Crystal; Space group; Case; Functional; Mean initial-state EB(Mg 2p3/2) [eV]; Range of initial-state Mg 2p3/2 binding energies across sites [eV]
MgTaN2; I41/amd; element: Mg; r2SCAN, initial state alone; 48.76; 0.00